Simulation summary

Crystal & Space group & Case & Method & Result \\
\hline
CaLiSn & I4/mmm, #139 & - & PET-OMAD-S (machine-learned potential) & min. optical phonon freq. at Γ (imag. as negative) 69.87 1/cm \\
PbMnF$_6$ & R$\bar{3}$, #148 & - & HSE06 & min. optical phonon freq. at Γ (imag. as negative) 62.39 1/cm \\
ScZrRhCu & F-43m & +2.25% biaxial strain in the (001) plane, other dimensions held & HSE06 & min. optical phonon freq. at Γ (imag. as negative) 48.85 1/cm \\
CsRbIn$_2$O$_2$ & Cm, #8 & - & MACE-MPA-0 (machine-learned potential) & min. optical phonon freq. at Γ (imag. as negative) 46.44 1/cm \\
La$_4$Mg$_3$Ga & R$\bar{3}$m, #166 & -1.5% strain applied along the [1$\bar{1}$00] axis & PBEsol & min. optical phonon freq. at Γ (imag. as negative) 65.50 1/cm \\
InGa$_5$NPBi$_4$ & Pmm2, #25 & - & r²SCAN & min. optical phonon freq. at Γ (imag. as negative) 31.82 1/cm \\
Sr$_3$GeO & Imma, #74 & at the lattice parameters of Ba$_3$GeO & r²SCAN & min. optical phonon freq. at Γ (imag. as negative) 18.97 1/cm \\
Sr$_2$MgTeO$_6$ & C2/m, #12 & - & PBEsol & min. optical phonon freq. at Γ (imag. as negative) 53.14 1/cm \\
CrB & Cmcm & +3.6% shear strain between [100] and [010] & SevenNet-l3i5 (machine-learned potential) & min. optical phonon freq. at Γ (imag. as negative) 195.1 1/cm \\
TiPtZn & P4/nmm, #129 & - & PET-MAD-S 1.6 (machine-learned potential) & min. optical phonon freq. at Γ (imag. as negative) 76.82 1/cm \\
Ti2AlN & P63/mmc & +2% uniaxial strain along [1-100] & r²SCAN & min. optical phonon freq. at Γ (imag. as negative) 107.9 1/cm \\
SrHgO$_2$ & P6$_3$/mmc, #194 & - & r²SCAN & min. optical phonon freq. at Γ (imag. as negative) 18.85 1/cm; mean electronic dielectric constant ε$_∞$ 3.546; orientationally averaged refractive index in the long-wavelength limit 1.883; birefringence (n$_e$ − n$_o$) 0.274 \\
Cs$_2$Li$_4$Br$_5$Cl & I$\bar{4}$2m, #121 & - & PBEsol & min. optical phonon freq. at Γ (imag. as negative) 46.40 1/cm \\
open-framework elemental silicon (Si24) & Cmcm, #63 & (010) plane strained biaxially by -0.5% & HSE06 & min. optical phonon freq. at Γ (imag. as negative) 59.76 1/cm \\
zinc-blende magnesium telluride & - & +2% strain along the [001] axis, no transverse cell relaxation & PBEsol+D3(BJ)-ATM & min. optical phonon freq. at Γ (imag. as negative) 241.7 1/cm; mean electronic dielectric constant ε$_∞$ 5.611; orientationally averaged refractive index in the long-wavelength limit 2.369; birefringence (n$_e$ − n$_o$) 0.007 \\
MnAl$_2$S$_2$Se$_2$ & P1, #1 & - & SevenNet-l3i5 (machine-learned potential) & min. optical phonon freq. at Γ (imag. as negative) 85.76 1/cm \\
Al3NP2 & Imm2 & - & SevenNet-0+D3(BJ) (machine-learned potential) & min. optical phonon freq. at Γ (imag. as negative) 132.1 1/cm \\
W$_2$RuNi & P4/mmm, #123 & - & HSE06 & min. optical phonon freq. at Γ (imag. as negative) 112.6 1/cm \\
Cu2Al2SeS3 & C2 & +2% uniaxial strain along [010], other dimensions held & PBEsol & min. optical phonon freq. at Γ (imag. as negative) 74.51 1/cm \\
ScAgCd$_2$ & Fm$\bar{3}$m, #225 & (111) plane strained biaxially by +1.6% & r²SCAN & min. optical phonon freq. at Γ (imag. as negative) 92.19 1/cm \\
TaWV$_2$S$_8$ & Pmm2, #25 & (010) plane strained biaxially by +1.6% & r²SCAN+D3(BJ) & min. optical phonon freq. at Γ (imag. as negative) 26.12 1/cm \\
Al$_3$B$_3$As$_4$Sb$_2$ & P3m1, #156 & (0001) plane strained biaxially by -0.75% & SevenNet-l3i5+D3(BJ) (machine-learned potential) & min. optical phonon freq. at Γ (imag. as negative) 33.19 1/cm \\
BaSrMgP$_2$ & Cmc2$_1$, #36 & - & r²SCAN & min. optical phonon freq. at Γ (imag. as negative) 64.65 1/cm \\
Pd$_3$CuGa$_2$ & P4/mmm, #123 & - & MACE-MPA-0 (machine-learned potential) & min. optical phonon freq. at Γ (imag. as negative) 59.36 1/cm \\